Q: What does rev-vdW-DF2 give for Al(CH3CH(CH2)CH3)3 adsorbed on Al/Cu-terminated η2-CuAl(001) (axes b < c < a) (remark: a pose with a barely broken bond is lower; some starts fell apart, so it may be short-lived)?
A: The shortest Al–Cu bond length between adsorbate and surface is 2.49 Å, the shortest bond from adsorbate Al to surface Al is 2.74 Å, the shortest C–Al bond length between adsorbate and surface is 2.19 Å, the longest Al-C bond length in the adsorbate is 2.25 Å and the maximum C-C bond length within the adsorbate is 1.55 Å.